LAK on r2SCAN+rVV10 geometries gives 2H-WSe₂ (P63/mmc) with a substitutional Re_W density of 5.0×10²⁰ cm⁻³ (3.12% of the W sublattice) (bulk layered material, dopants in the neutral charge state, periodically repeated, pristine-host r2SCAN+rVV10 cell, C2v (mm2) point symmetry at the dopant site, without SOC) (remark: not checked against measurements; another form is close in energy, and other methods may prefer it; one dopant per cell can't show mixed charge states) a number of free charge carriers in the host bands per impurity atom of 0.00.
HSE06 on r2SCAN geometries predicts that GaP (F-43m) at a substitutional Al doping level of 7.7×10²⁰ cm⁻³ (Ga-site dopant fraction x = 3.12%) (neutral dopants on a regular lattice, r2SCAN cell of the dopant-free crystal, SOC off) (remark: not checked against measurements) has a number of free charge carriers in the host bands per impurity atom of 0.00, a calculated E_g (undoped host) of 2.262 eV and a calculated HOMO–LUMO gap of the doped supercell over the sampled k-points of 2.265 eV.
LAK on r2SCAN+rVV10 geometries predicts that 2H-WSe₂ (P63/mmc) with a substitutional S_Se density of 3.2×10²⁰ cm⁻³ (1% of the Se sublattice) (bulk layered material, ordered neutral dopants, lattice constants fixed at pristine r2SCAN+rVV10 values, SOC neglected) (remark: not checked against measurements) has a number of free charge carriers in the host bands per impurity atom of 0.00.
r2SCAN predicts that heavily carbon-doped AlP (F-43m, 1.5×10²¹ dopant atoms/cm³ on 6.25% of the aluminum sites) (neutral dopants on a regular lattice, r2SCAN cell of the dopant-free crystal, SOC off) (remark: not checked against measurements; one dopant per cell can't show mixed charge states) has a number of free charge carriers in the host bands per impurity atom of 0.00.
r2SCAN gives bulk GaN (P63mc) in which aluminum occupies 6.25% of the gallium positions (impurity density 2.7×10²¹ cm⁻³) (neutral dopants on a regular lattice, r2SCAN cell of the dopant-free crystal, SOC off) (remark: not checked against measurements) a number of free charge carriers in the host bands per impurity atom of 0.00.
LAK on r2SCAN geometries gives AlN (P63mc) with As on 2.78% of the N sites (1.3×10²¹ cm⁻³) (periodic array of neutral dopants, at the undoped r2SCAN lattice, no spin-orbit coupling) (remark: not checked against measurements) a number of free charge carriers in the host bands per impurity atom of 0.00.
HSE06 on r2SCAN geometries predicts that heavily oxygen-doped BP (F-43m, 1.3×10²¹ dopant atoms/cm³ on 3.12% of the phosphorus sites) (periodically repeated neutral impurity with 3m point symmetry, at the pure host's r2SCAN lattice constants, SOC not included) (remark: not checked against measurements; one dopant per cell can't show mixed charge states) has a number of free charge carriers in the host bands per impurity atom of 0.00.
r2SCAN gives 3.0×10²¹ cm⁻³ Mg-doped SiC (polytype 4H, P63mc, C-site dopant fraction 6.25%) (periodic array of neutral dopants, site beside 4 Si (quasi-cubic), at the undoped r2SCAN lattice, site symmetry 1, no spin-orbit coupling) (remark: not checked against measurements; the structure may be peculiar to so small a cell; another form is close in energy, and other methods may prefer it; one dopant per cell can't show mixed charge states) a number of free charge carriers in the host bands per impurity atom of 0.00.
HSE06 on r2SCAN+rVV10 geometries predicts that F-doped 2H-MoSe₂ (P63/mmc, 6.25% of Se sites substituted, 2.0×10²¹ cm⁻³) (bulk layered host, neutral dopants in periodic supercell geometry, lattice held at undoped r2SCAN+rVV10 values, site sym. m, w/o SOC) (remark: not checked against measurements; another form is close in energy, and other methods may prefer it; one dopant per cell can't show mixed charge states) has a number of free charge carriers in the host bands per impurity atom of 0.00.
LAK on r2SCAN geometries gives Si_Ti-doped cubic SrTiO₃ (Pm-3m) at 6.25% Ti-site occupancy (1.0×10^21 cm^-3) (neutral dopants on a regular lattice, r2SCAN cell of the dopant-free crystal, SOC off) (remark: not checked against measurements) a number of free charge carriers in the host bands per impurity atom of 0.00.
TASK on r2SCAN+rVV10 geometries predicts that 2H-MoSe₂ (P63/mmc) with a substitutional Te_Se density of 6.7×10²⁰ cm⁻³ (2.08% of the Se sublattice) (bulk layered material, ordered neutral dopants, lattice constants fixed at pristine r2SCAN+rVV10 values, SOC neglected) (remark: not checked against measurements) has a number of free charge carriers in the host bands per impurity atom of 0.00.
r2SCAN predicts that substitutionally Ge-doped InAlP₂ (P-4m2, 1.56% of P sites, 3.4×10²⁰ cm⁻³) (ordered alloy, periodically repeated neutral dopants, lattice constants fixed at the undoped r2SCAN values, no SOC) (remark: not checked against measurements; one dopant per cell can't show mixed charge states) has a number of free charge carriers in the host bands per impurity atom of 0.00.
HSE06 on r2SCAN geometries gives Sb_Ga-doped α-Ga₂O₃ (R-3c) at 3.12% Ga-site occupancy (1.3×10^21 cm^-3) (neutral dopants on a regular lattice, r2SCAN cell of the dopant-free crystal, SOC off) (remark: not checked against measurements; one dopant per cell can't show mixed charge states) a number of free charge carriers in the host bands per impurity atom of 0.00.
r2SCAN predicts that Zn₂SnO₄ (P₄₁₂₂) with 25% Ti substitution for Sn (3.1×10²¹ cm⁻³) (neutral dopants on a regular lattice, r2SCAN cell of the dopant-free crystal, SOC off) (remark: not checked against measurements) has a number of free charge carriers in the host bands per impurity atom of 0.00.
r2SCAN gives InAs (F-43m) with Sc on 3.12% of the In sites (5.6×10²⁰ cm⁻³) (periodic array of neutral dopants, at the undoped r2SCAN+rVV10 lattice, no spin-orbit coupling) (remark: not checked against measurements) a number of free charge carriers in the host bands per impurity atom of 0.00.
HSE06 on r2SCAN geometries predicts that SnO₂ (P42/mnm) with a substitutional selenium concentration of 1.7×10²¹ cm⁻³ (3.12% of the oxygen positions) (neutral dopants in periodic images, cell of undoped host at r2SCAN, C_s, no SOC) (remark: not checked against measurements; another form is close in energy, and other methods may prefer it) has a number of free charge carriers in the host bands per impurity atom of 0.00.
HSE06 on r2SCAN geometries predicts that bulk GaN (P63mc) in which titanium occupies 2.78% of the gallium positions (impurity density 1.2×10²¹ cm⁻³) (neutral dopants in periodic images, cell of undoped host at r2SCAN, C_s, no SOC) (remark: not checked against measurements; another form is close in energy, and other methods may prefer it; one dopant per cell can't show mixed charge states) has a number of free charge carriers in the host bands per impurity atom of 0.00.
TASK on r2SCAN+rVV10 geometries predicts that 2H-WS2 (P63/mmc) with Se on 2.08% of the S sites (7.7×10²⁰ cm⁻³) (bulk layered crystal, periodic array of neutral dopants, at the undoped r2SCAN+rVV10 lattice, no spin-orbit coupling) (remark: not checked against measurements) has a number of free charge carriers in the host bands per impurity atom of 0.00.
HSE06 on r2SCAN geometries gives Si (Fd-3m) with Pb on 0.781% of the Si sites (3.9×10²⁰ cm⁻³) (periodic array of neutral dopants, at the undoped r2SCAN lattice, no spin-orbit coupling) (remark: not checked against measurements) a number of free charge carriers in the host bands per impurity atom of 0.00, a calculated E_g (undoped host) of 1.143 eV and a calculated HOMO–LUMO gap of the doped supercell over the sampled k-points of 1.097 eV.
TASK on r2SCAN geometries predicts that heavily germanium-doped AlSb (F-43m, 1.1×10²¹ dopant atoms/cm³ on 6.25% of the aluminum sites) (periodically arranged neutral impurities, cell dimensions from r2SCAN+rVV10 for the undoped crystal, no spin-orbit interaction) (remark: not checked against measurements; one dopant per cell can't show mixed charge states) has a number of free charge carriers in the host bands per impurity atom of 0.00.
LAK on r2SCAN geometries predicts that InAs (F-43m) at a substitutional Al doping level of 5.6×10²⁰ cm⁻³ (In-site dopant fraction x = 3.12%) (periodically arranged neutral impurities, cell dimensions from r2SCAN+rVV10 for the undoped crystal, no spin-orbit interaction) (remark: not checked against measurements) has a number of free charge carriers in the host bands per impurity atom of 0.00.
LAK on r2SCAN geometries predicts that bulk AlN (P63mc) in which tellurium occupies 6.25% of the nitrogen positions (impurity density 3.0×10²¹ cm⁻³) (neutral dopants on a regular lattice, r2SCAN cell of the dopant-free crystal, SOC off) (remark: not checked against measurements; the structure may be peculiar to so small a cell; one dopant per cell can't show mixed charge states) has a number of free charge carriers in the host bands per impurity atom of 0.00.
TASK on r2SCAN geometries gives 1.3×10²¹ cm⁻³ O-doped SiC (polytype 4H, P63mc, Si-site dopant fraction 2.78%) (periodic dopant array (neutral), hexagonal site, first shell 4 C, lattice not relaxed for doping (undoped r2SCAN), Cs point group at the site, without SOC) (remark: not checked against measurements; another form is close in energy, and other methods may prefer it; one dopant per cell can't show mixed charge states) a number of free charge carriers in the host bands per impurity atom of 0.00.